Simulation summary

Q: What does r²SCAN give for an O atom (bonded to 1 Ga and 3 Zn; 3.75 Å from the defect) at interstitial H (charge +1; as a hydroxyl; nearest metals Zn at 2.4 Å, Ga at 2.5 Å, Zn at 2.6 Å, Zn at 2.6 Å and Zn at 2.8 Å) in amorphous Ga-Zn-O with Ga:Zn = 1:5 (remark: such values missed their lab check; a learned potential made the glass; includes a lasting rearrangement of the glass; the sign means little, as η is near 1)?
A: The quadrupole coupling C_Q of ¹⁷O is 2.99 MHz and the field-gradient asymmetry η is 0.95.

Q: What does PBE0-D3(BJ)/SMD//B3LYP-D4 give for silicon nitride Si-N scission by OH⁻ with N(CH₃)₄⁺ (aqueous, cluster model Si(NHSiH₃)₂(NH₂)-NH₂) (associative route in 1 M pre-associated etchant with 3 extra explicit solvent waters) (remark: this method missed its lab check)?
A: The Gibbs energy of the reactant complex relative to the separated reactants (25 °C) is 17.4 kJ/mol, the Gibbs energy of the first transition state relative to the separated reactants (Si-O forms, 25 °C) is 51.8 kJ/mol, the Gibbs energy of the first intermediate relative to the separated reactants (adduct, 25 °C) is 25.9 kJ/mol, the Gibbs energy of the second intermediate relative to the separated reactants (adduct, 25 °C) is 13.1 kJ/mol, the Gibbs energy of the third transition state relative to the separated reactants (Si-N breaks, 25 °C) is 17.8 kJ/mol and the Gibbs energy of the product complex relative to the separated reactants (25 °C) is -52.6 kJ/mol.

Q: What does LC-ωPBE-D3(BJ)/SMD//B3LYP-D4 give for the In-As bond-breaking step in wet etching of InAs (modeled by the In(OH)₂(H₂O)-AsH₂ cluster) by liquid water (hydrolyzed in pure water, 2 more waters included explicitly) (remark: this method missed its lab check; includes the metal's uptake of water; the metal may hold too few waters)?
A: The Gibbs energy of the reactant complex relative to the separated reactants (25 °C) is -2.8 kJ/mol, the Gibbs energy of the first transition state relative to the separated reactants (3 H transfers, 25 °C) is 85.2 kJ/mol, the Gibbs energy of the intermediate relative to the separated reactants (with the bond whole and no new group other than water on the metal, 25 °C) is 37.9 kJ/mol, the Gibbs energy of the second transition state relative to the separated reactants (In-As breaks, 25 °C) is 48.2 kJ/mol and the Gibbs energy of the product complex relative to the separated reactants (25 °C) is 41.8 kJ/mol.

Task: estimate the r²SCAN result for an O atom (bonded to 1 In and 3 Zn; 3.42 Å from the defect) at interstitial H (charge -1; as a hydroxyl; nearest metals Zn at 2.5 Å, Zn at 2.5 Å, Zn at 2.5 Å, Zn at 2.8 Å and Ga at 3.2 Å) in amorphous In-Ga-Zn oxide (In:Ga:Zn = 1:1:4) (remark: not checked against measurements; a learned potential made the glass; it may ionize in a larger cell; metals trap two of the electrons, and in HSE06 such forms are almost never as stable as charge +1; without the cell's charged background, about 0.2 eV higher per unit of positive charge; with the core hole its sign may differ).
Answer: initial-state O 1s binding-energy shift (relative to its element's mean in the defect-free film) -0.24 eV and initial-state O 1s binding-energy shift (relative to the same atom without the defect) -0.01 eV

Task: estimate the r²SCAN ΔSCF on r²SCAN+rVV10 geometries result for an I atom (bonded to Hf, and to 2 Co of the surface; one of 3 alike) of intact adsorbed HfI4 on clean Co(0001) (coverage = 1.19/nm2) (remark: not checked against measurements).
Answer: core-level I 3d5/2 binding-energy shift (relative to I bonded to Hf in gaseous HfI4, after adding the adsorbate-free surface's work function) -1.30 eV, initial-state part of the I 3d5/2 shift (relative to I bonded to Hf in gaseous HfI4, after adding the adsorbate-free surface's work function) 1.07 eV and final-state (screening) part of the I 3d5/2 shift (relative to I bonded to Hf in gaseous HfI4, after adding the adsorbate-free surface's work function) -2.37 eV

Task: estimate the GGA-PBEsol result for the band of the Si-O stretch of OH bonded to Si (mixed with the motion of the slab's own bonds; the lower in wavenumber of 2 such; 2 modes per cell) at the reacting site after the step O-H* + SiMe2(NMe2)2 → O-SiMe2(NMe2)* + HNMe2 on (101) surface of α-cristobalite SiO₂ with 4.9 Q³ silanols/nm² (1.6 nm² per periodic cell) (remark: not checked against measurements; the product may have lower forms).
Answer: infrared intensity (per cell, field normal to the surface) 96 km/mol

Q: What does r²SCAN give for a boron dopant on a silicon site neighboring a vacancy on the carbon sublattice (B_Si–V_C) in 4H-carborundum [P6₃mc] (4H polytype, charge 0, Cs symmetry, atom: the defect's B, with 3 C as neighbours)?
A: The on-site force constant (stiffest axis, with all other atoms held) is 23.0 eV/Å², the on-site force constant (middle axis, with all other atoms held) is 22.1 eV/Å² and the on-site force constant (softest axis, with all other atoms held) is 14.7 eV/Å².

Q: What does harmonic transition-state theory on rev-vdW-DF2 give for Ir(CH₂CHCH₂)₂* + O* → Ir(CH₂CHCH₂)* + CH₂CH(CH₂)O* on Ir(111) (remark: this method missed its lab check on barriers; the saddle is only one stage's, and another may be higher; a lower path, on which other bonds change too, may exist; the barrier may be far too high, as the path may not begin at the reactant's lowest pose; DFT didn't follow the whole path)?
A: The log10 of the forward rate constant in s⁻¹ (200 °C, per site at unit coverages) is -5.5, the log10 of the forward rate constant in s⁻¹ (300 °C, per site at unit coverages) is -2.2, the log10 of the forward rate constant in s⁻¹ (400 °C, per site at unit coverages) is 0.2 and the log10 of the backward rate constant in s⁻¹ (300 °C, per site at unit coverages) is -0.2.

Q: What does HSE give for a hafnium dopant on an aluminum site (Hf_Al) in rhombohedral perovskite lanthanum aluminum oxide (lowest formation energy configuration for each q) (remark: rough, as the host's stress is far from linear; not checked against measurements)?
A: The change in formation energy at a hydrostatic volume change of -1.5% (charge +1, Fermi level at the valence band top) is 308 meV, the change in formation energy at a hydrostatic volume change of +1.5% (charge +1, Fermi level at the valence band top) is -293 meV, the change in formation energy at +2% biaxial strain in the (001) plane (charge +1, Fermi level at the valence band top) is -527 meV, the change in formation energy at -1% strain under uniaxial stress along [100] (charge +1, Fermi level at the valence band top) is 147 meV and the change in formation energy at +1% strain under uniaxial stress along [100] (charge +1, Fermi level at the valence band top) is -41 meV.

Q: What does GGA-PBEsol give for boundary diffusion of Pt in hcp Ru along the (101̄1)[12̄10] symmetric tilt boundary (remark: the same calculation in r2SCAN missed its lab check)?
A: The migration barrier of the pair of substitutional Pt and a vacancy on Ru sites (along [1-210]) is 2.13 eV and the migration barrier of the pair of substitutional Pt and a vacancy on Ru sites (along [10-1-2]) is 2.75 eV.

Task: estimate the harmonic transition-state theory on RPBE//rev-vdW-DF2 result for cleavage of TaBr₅* into TaBr₄* + Br* on an Al₃Ta(110) slab terminated by Al and pre-covered by 3.6 CH₃CH(CH₂)CH₃ per nm² (slab cell with a surface area of 1.4 nm²) (remark: the layer rearranges into a higher form than its reference, and a lower one may exist; any barrier to entering the layer is left out; may be too fast, as any rise to the separated fragments isn't counted).
Answer: log10 of the reaction probability per collision from the gas (300 °C, if the layer doesn't block it) -21.2

Task: estimate the harmonic transition-state theory on RPBE//rev-vdW-DF2 result for the reaction Ni(tmeda)Cl2* → Ni(CH3N(CH3)CH2CHN(CH3)CH3)Cl2* + H* on Ni(111) (tmeda: tetramethylethylenediamine) (remark: may be bound too weakly, as this method favours another spin; the barrier may be far too high, as the path may not begin at the reactant's lowest pose; it probably has a faster way to split; only an estimate, as no saddle converged).
Answer: log10 of the forward rate constant in s⁻¹ (200 °C) -8.4, log10 of the forward rate constant in s⁻¹ (300 °C) -4.8, log10 of the forward rate constant in s⁻¹ (400 °C) -2.2, log10 of the backward rate constant in s⁻¹ (300 °C, per site at unit coverages) -5.2 and log10 of the reaction probability per collision from the gas (300 °C) -20.1

Task: estimate the BEEF-vdW on rev-vdW-DF2 geometries result for an ordered monolayer of the thiol C8H18S (R-SH → RS* + ½ H2, R = octyl) on bare WC(0001), ending in W (3.9 molecules/nm², 2 per cell) (remark: this kind of calculation missed its lab check; such changes were mostly too negative).
Answer: change in work function on coating -2.10 eV

Task: estimate the HISS result for Cl_O in amorphous In-Ga-Zn-O (In:Ga:Zn = 5:1:6) (E_F − E_CBM = 0, vs. ½Cl₂ and ½O₂) (remark: a learned potential made the glass; not checked against measurements; the sites that gave a value needn't be typical; some sites trap no further electrons; some of its traps are shallow in r2SCAN, and may ionise in a larger cell).
Answer: standard deviation over sites of the formation energy (charge -1) 0.43 eV

Task: estimate the CCSD(T)//ωB97X-D3(BJ) result for the gas-phase ion-pair formation e⁻ + TiF(NMe2) → TiF⁻ + NMe2⁺ (rearranged) + e⁻ (remark: not checked against measurements).
Answer: thermochemical threshold energy at 0 K 8.44 eV

Q: What does HSE06+rVV10 on r²SCAN+rVV10 geometries give for one Cs atom on free-standing monolayer 1T-HfS2 with two S vacancies, one in each face and as close as they can be (where it lands, in a periodic sheet of 46 atoms)?
A: The highest filled level relative to the vacuum (on the atom's side) is -3.93 eV and the lowest empty level relative to the vacuum (on the atom's side) is -3.64 eV.

Q: What does r²SCAN give for an O atom (bonded to 3 Ga; 3.26 Å from the defect) at an O vacancy (charge +2; the missing O was bonded to 1 In, 1 Ga and 1 Zn; nearest metals Zn at 2.2 Å, In at 2.4 Å, Ga at 2.7 Å, Ga at 3.2 Å and Ga at 3.8 Å) in a-In–Ga–Zn–O with cation ratio In:Ga:Zn = 1:4:1 (remark: not checked against measurements; a learned potential made the glass; without the cell's charged background, about 0.2 eV higher per unit of positive charge; with the core hole its sign may differ)?
A: The initial-state O 1s binding-energy shift (relative to its element's mean in the defect-free film) is -0.29 eV and the initial-state O 1s binding-energy shift (relative to the same atom without the defect) is 0.00 eV.

Task: estimate the DD-PBE0 on HSE06 geometries result for an iridium dopant on an indium site (Ir_In) in bixbyite indium sesquioxide (charge +2, spin 1, on the In site with 6 O at a mean 2.18 Å, about Ci symmetry).
Answer: net spin on all the In atoms 0.04 electrons, net spin on all the Ir atoms 1.25 electrons and net spin on all the O atoms 0.71 electrons

Task: estimate the r²SCAN with semicore states result for an O atom (bonded to 3 In and 1 Ga at 2.03 to 2.18 Å) in amorphous In-Ga-O with In:Ga = 2:1 (pristine structure from quench run 6) (remark: such values missed their lab check; a learned potential made the glass).
Answer: quadrupole coupling C_Q of ¹⁷O 3.14 MHz

Task: estimate the rev-vdW-DF2 result for subsurface interstitial N under the Ni/Si-terminated NiSi(010) surface (axes b < a < c, the most weakly bound atom of an adsorbed layer of 10.4 N atoms/nm² (6 per cell), with the others left on the surface, most stable site up to 2.15 Å deep) (remark: a host atom moved far off its site; metastable, as a structure with a displaced host atom lies lower).
Answer: vibrational frequency of N in the fixed host (lowest of three modes) 403 cm⁻¹, vibrational frequency of N in the fixed host (middle of three modes) 549 cm⁻¹ and vibrational frequency of N in the fixed host (highest of three modes) 672 cm⁻¹

Task: estimate the r²SCAN+rVV10 result for an N atom (in C7H12NOZr; bonded to 2 C and Zr, and to Hf of the surface) of the adsorbed product of the step O-Zr(C5H5)(NMe2)2* + H2O → O-Zr(C5H5)(NMe2)(OH)* + HNMe2 (earlier: ZrCp(NMe2)3 binds at O-H and loses NMe2 as HNMe2) on surface-hydroxylated m-HfO₂(1̄11) (2.3 OH_t and 2.3 OH_br per nm²) (coverage = 0.76/nm2) (remark: the product may have lower forms).
Answer: shortest bond length N-C 1.47 Å, longest bond length N-C 1.48 Å, bond length N-Zr 2.21 Å, bond length N-Hf (to the surface) 2.42 Å and height above the adsorbate-free surface's top heavy atom 0.7 Å

Task: estimate the HSE result for a silicon dopant on a boron site neighboring a vacancy on the boron sublattice (Si_B–V_B) in boron nitride (BN) [F4̄3m] (charge 0, spin 1, about Cs symmetry, nucleus: N with 3 B at 1.52 to 1.53 Å, with the most spin).
Answer: isotropic ¹⁴N hyperfine coupling a 26.3 MHz, axial ¹⁴N hyperfine coupling b (A∥ = a + 2b) 18.1 MHz, quadrupole coupling eQVzz/h of ¹⁴N 2.70 MHz, field-gradient asymmetry η 0.01, net spin on the atom (in its Voronoi cell) 0.681 electrons and net s spin on the atom (in its PAW sphere) 0.027 electrons

Task: estimate the r²SCAN+rVV10 result for the etch step *ZrCl + *O + HCl(g) → *ZrCl-Cl + *O-H, where Cl is shared with Zr (HCl splitting its H-Cl bond; once the site has reacted with 1 HCl) on clean (1̄11)-oriented slab of monoclinic ZrO₂ (1.33 nm² slab cell).
Answer: length of the new Zr-Cl bond in the product 2.85 Å

Task: estimate the r²SCAN ΔSCF result for a gallium dopant on a germanium site neighboring a silicon dopant on a germanium site (Ga_Ge–Si_Ge) in argutite (germanium oxide) (charge -1, atom: Si with 6 O at 1.75 to 1.86 Å, part of the defect) (remark: such values missed their lab check; the frozen core may make Si's shifts 10 to 20% too large).
Answer: core-level Si 2p binding-energy shift (relative to Si on Ge's site at charge 0) -0.49 eV, initial-state part of the Si 2p shift (relative to Si on Ge's site at charge 0) -0.51 eV and final-state (screening) part of the Si 2p shift (relative to Si on Ge's site at charge 0) 0.02 eV